First-principles data

a-InGaZnO4 model prepared by cooling at 3 K/ps, O atom (bonded to 1 In, 1 Ga and 2 Zn; 2.72 Å from the defect) at interstitial H (charge -1; as H on metal; nearest metals In at 1.9 Å, In at 2.0 Å, Ga at 2.7 Å, Ga at 2.8 Å and Zn at 3.0 Å) | HSE06 on r2SCAN geometries (remark: such values missed their lab check; a learned potential made the glass; usually not the lowest form at this charge) | C_Q(¹⁷O): -3.60 MHz